Q: What does r2SCAN ΔSCF give for an O atom (neighbours Zn at 1.96 Å (which has 5 O), Zn at 2.05 Å (4 O), In at 2.16 Å (6 O), In at 2.24 Å (5 O)) in amorphous oxide with a metal composition of In:Ga:Zn = 5:1:6 (melt-quench model no. 1, without defects) (remark: not checked against measurements; a learned potential made the glass)?
A: The ΔE$_{B}$(O 1s) with respect to the pristine-film O average is -0.19 eV.

Task: estimate the r2SCAN with HSE06 band edges result for a vanadium dopant on a Si site in alpha-quartz silicon(IV) oxide (remark: less sure for a partly filled d or f shell; the host's gap may be too narrow; this method missed its lab check).
Answer: ε(0/+) − E$_{v}$ 3.33 eV, E$_{c}$ − ε(0/+) 4.46 eV, ε(-/0) − E$_{v}$ 5.19 eV and E$_{c}$ − ε(-/0) 2.61 eV

Task: estimate the r2SCAN-D4//ωB97X-D3(BJ) result for the gas-phase ion-pair formation e⁻ + IrMeCl2 → IrMeCl⁺ + Cl⁻ + e⁻ (remark: not checked against measurements).
Answer: thermochemical threshold at 0 K 8.76 eV

Q: What does r2SCAN+rVV10 give for a free-standing (112) film of 8 cation layers cut from tetragonal (P42/nmc) HfO2 (indexed on a 3.6 × 3.6 × 5.2 Å cell, with 1 × (O added as a peroxide) on each face per 36 Å² cell) (remark: not checked against measurements)?
A: The average bond length d$_{avg}$ in cation layer 7 counted from the side where the vacuum level is higher is 2.136 Å and the average bond length d$_{avg}$ in cation layer 8 counted from the side where the vacuum level is higher is 2.101 Å.

Q: What does rev-vdW-DF2 give for the decomposition of adsorbed CNH to adsorbed NH and adsorbed atomic carbon over the Si-terminated (011) surface of MnP-structured RhSi (lattice constants b < a < c) (remark: the barrier may be too low, as DFT didn't follow the whole path)?
A: The r(C···N) of the scissile bond in the transition structure is 2.34 Å, the transition-state imaginary-mode wavenumber with immobile slab atoms, sign dropped is 194 cm-1, the net Bader charge of the adsorbate at the transition state is -1.25 e and the ZPE correction to the forward barrier is -0.09 eV.

Q: What does r2SCAN+rVV10 on rescaled rev-vdW-DF2 geometries give for I_Si in CoSi(100) (Co/Si-terminated, site depth 3.0 Å) (remark: the same calculation in rev-vdW-DF2 missed its lab check on pure metals; the slab may have a lower magnetic state)?
A: The segregation energy relative to the equivalent site 4.4 Å below the surface (negative if this site is favored) is -0.45 eV.

Q: What does binary-encounter-Bethe (BEB) theory on Hartree-Fock orbitals with an ωB97M-V threshold give for gaseous Si(SiCl3) (name: (trichlorosilyl)silicon) (remark: not checked against measurements)?
A: The peak total electron-impact ionisation cross-section is 15.5 Å² and the position of the maximum in the electron ionisation cross-section is 64 eV.

Task: estimate the DFT-r2SCAN result for self-trapped holes (peroxide, charge state +2) in amorphous In-Ga-O (In:Ga = 3:1) (Fermi level at the conduction band minimum, against the perfect film) (remark: a learned potential made the glass; not checked against measurements, and a related check on crystals missed).
Answer: standard deviation over sites at the top of the valence band of the formation energy (charge +2) 0.25 eV